Calculated properties

Task: estimate the HSE06 result for the Cd_Si defect in beta-silicon nitride (spin state with total moment 1 μB for defect charge +1 and 2 μB for defect charge 0) (remark: the spin is unsure; a lower electronic state was found; such energies were too low in their lab check).
Answer: vertical emission energy for recombination of a conduction band electron with the defect in charge state +1 1.67 eV and vertical valence-band-to-defect transition energy, initial charge +1 4.10 eV

Q: What does DD-r2SCAN give for Tc on Hf's site in monoclinic HfO2 (P21/c) (net spin 0 μB at charge -3 and 1 μB at charge -4, in a metastable form at charge -3) (remark: one charge is never the lowest (negative U); a lower electronic state was found; such values missed their lab check)?
A: The vertical emission energy for recombination of a conduction band electron with the defect in charge state -3 is 1.18 eV and the E_abs for electron photoemission to the conduction band from q = -4 (vertical) is 3.33 eV.

Task: estimate the HSE06 result for the Rh_Zr defect in monoclinic zirconium oxide (P2₁/c) (spin state with total moment 0 μB for defect charge -1 and 1 μB for defect charge -2) (remark: one charge is never the lowest (negative U); the host also self-traps holes; such energies were too low in their lab check).
Answer: vertical photoluminescence energy for hole capture at charge -2 2.65 eV and vertical valence-band-to-defect transition energy, initial charge -1 5.23 eV

Q: What does DD-r2SCAN give for the Si_N defect in wurtzite gallium(III) nitride (P6₃mc) (spin state with total moment 0 μB for defect charge +3 and 1 μB for defect charge +2) (remark: it has rearranged away from the named sites; one charge is never the lowest (negative U); the same atoms are lower as another defect; such values missed their lab check)?
A: The vertical emission energy for recombination of a conduction band electron with the defect in charge state +3 is 1.41 eV, the E_abs for electron photoemission to the conduction band from q = +2 (vertical) is 2.70 eV, the vertical photoluminescence energy for hole capture at charge +2 is 0.99 eV and the vertical valence-band-to-defect transition energy, initial charge +3 is 2.28 eV.

Q: What does r2SCAN give for the Cu_Ge defect in α-germanium (spin state with total moment 2 μB for defect charge -1 and 1 μB for defect charge -2) (remark: the spin is unsure; depends on the cell's size; such energies were too low in their lab check)?
A: The vertical emission energy for recombination of a conduction band electron with the defect in charge state -1 is 0.11 eV, the E_abs for electron photoemission to the conduction band from q = -2 (vertical) is 0.17 eV, the vertical photoluminescence energy for hole capture at charge -2 is 0.27 eV and the vertical valence-band-to-defect transition energy, initial charge -1 is 0.33 eV.

Q: What does r2SCAN give for the Ni_Si defect in diamond cubic silicon (spin state with total moment 1 μB for defect charge -1 and 2 μB for defect charge -2) (remark: the spin is unsure; one charge would lose its carrier to a band; such energies were too low in their lab check)?
A: The vertical photoluminescence energy for hole capture at charge -2 is 0.77 eV.

Q: What does DD-r2SCAN give for the V_N defect in wurtzite aluminum nitride (spin state with total moment 0 μB for defect charge +3 and 1 μB for defect charge +2) (remark: such values missed their lab check)?
A: The vertical emission energy for recombination of a conduction band electron with the defect in charge state +3 is 4.09 eV, the E_abs for electron photoemission to the conduction band from q = +2 (vertical) is 6.52 eV, the vertical photoluminescence energy for hole capture at charge +2 is 0.13 eV and the vertical valence-band-to-defect transition energy, initial charge +3 is 2.56 eV.

Task: estimate the DD-r2SCAN result for the W_Ga defect in beta-gallia (Ga site in a shell of 6 O, mean radius 2.00 Å, charge states +3 and +2 with net moments of 0 μB and 1 μB respectively) (remark: the host also self-traps holes; such values missed their lab check).
Answer: vertical photoluminescence energy for hole capture at charge +2 1.30 eV and vertical valence-band-to-defect transition energy, initial charge +3 3.70 eV